tetragonal Te2MoO9 (#123) was studied in PET-MAD-S 1.6 (machine-learned potential), where its bulk modulus B_0 equals 189 GPa.